Q: What does DFT (r2SCAN) give for WBe₂SrN₄ in P31c?
A: The heat of formation is -1.1 eV per atom.

Q: What does r2SCAN+rVV10 give for tetragonal ZnP₂?
A: The heat of formation is -0.3 eV per atom.
Experiment gives ZnP2 (P41212) a formation enthalpy of -101.7 kJ/mol, or -0.3513 eV/atom (tetragonal, 298 K).

Q: What does rev-vdW-DF2 give for Zr₃Te₂ in I4/mmm?
A: The heat of formation is -0.7 eV per atom.

Q: What does HSEsol give for InZn₈Mg₃Te₁₂ in P1?
A: The heat of formation is -0.6 eV per atom.

Task: estimate the DFT-PBEsol result for half-Heusler TiCoSb in F-43m.
Answer: heat of formation -0.7 eV per atom

Task: estimate the r2SCAN+rVV10 result for MoHg₇Mg₇LiSe₈S₈ in Pm.
Answer: heat of formation -0.8 eV per atom

Q: What does r2SCAN+rVV10 give for TiCdBaTe₄ in Ama2?
A: The heat of formation is -1.0 eV per atom.

Task: estimate the r2SCAN+rVV10 result for HgSrTe₂ in P3m1.
Answer: heat of formation -1.0 eV per atom

Task: estimate the r2SCAN+rVV10 result for Y₄Si₃ in I4̄3d.
Answer: heat of formation -0.8 eV per atom

Q: What does DFT (r2SCAN) give for Pt₄ThBa in F4̄3m?
A: The heat of formation is -0.9 eV per atom.

Task: estimate the DFT (r2SCAN) result for Rh₆AlAg₂₄GdF₄₈ in P1̄.
Answer: heat of formation -1.7 eV per atom

Task: estimate the DFT (r2SCAN) result for Cu₄Rh₂Cs₂P₅ in I4/mmm.
Answer: heat of formation -0.5 eV per atom

Task: estimate the r2SCAN+D4 result for GeSb₂Te in R3m.
Answer: heat of formation 0.0 eV per atom

Q: What does r2SCAN+U give for Na4MgNiTi2O8 in P4/mmm?
A: The heat of formation is -2.2 eV per atom.

Q: What does DFT (r2SCAN) give for AlCoFe₁₄ in Cmmm?
A: The heat of formation is -0.1 eV per atom.

Task: estimate the r2SCAN+rVV10 result for HgZn6O7 in P63.
Answer: heat of formation -1.5 eV per atom